Q: What does LAK give for Co2HfSi2 in I4/mmm (biaxially strained by +1% in the (110) plane)?
A: The theoretical band gap is 0.0 eV.

Q: What does DD-r2SCANH give for AlB2N3 in P63mc?
A: The theoretical band gap is 6.0 eV.

Q: What does PBEsol+DMFT give for AuRhS2 in R-3m?
A: The theoretical band gap is 0.9 eV.

Q: What does vdW-DF-C09 give for Ti4V in I4/m?
A: The theoretical band gap is 0.0 eV.

Task: estimate the HSE06 result for SSe4Sr5 in I4/mmm (at a pressure of 2 GPa).
Answer: theoretical band gap 3.0 eV

Task: estimate the DD-r2SCANH result for ZnBeSe2 in I-42d (+4.5% shear strain between [110] and [001]).
Answer: theoretical band gap 3.9 eV

Q: What does LDA (VWN) give for RhSn in P213?
A: The theoretical band gap is 0.0 eV.

Task: estimate the LDA result for GeO8S2 in C2/m.
Answer: theoretical band gap 3.7 eV

Task: estimate the PBEsol result for Ta4Zr2C3 in P3m1.
Answer: theoretical band gap 0.0 eV

Task: estimate the HSE06 result for LiSeTeY in P3m1 (in the LiScSeTe lattice).
Answer: theoretical band gap 2.0 eV

Q: What does PBEsol+DMFT give for LaPdSi in I41md?
A: The theoretical band gap is 0.0 eV.

Q: What does LDA give for TaW2Mo2C5 in P3m1?
A: The theoretical band gap is 0.0 eV.

Task: estimate the HSE06 result for zincblende beryllium sulfide ((110) plane strained biaxially by +2%, remaining dimensions unchanged).
Answer: theoretical band gap 4.1 eV
In the lab, unstrained BeS (F-43m) shows a band gap of 5.5 eV.

Q: What does TPSSh give for I6K2RbY in R-3?
A: The theoretical band gap is 4.4 eV.

Task: estimate the r2SCAN+SOC result for PtRu3 in Pm-3m.
Answer: theoretical band gap 0.0 eV

Q: What does HSE06 give for AsBiPSbTi4 in P2/m (biaxially strained by -3% in the (001) plane)?
A: The theoretical band gap is 0.0 eV.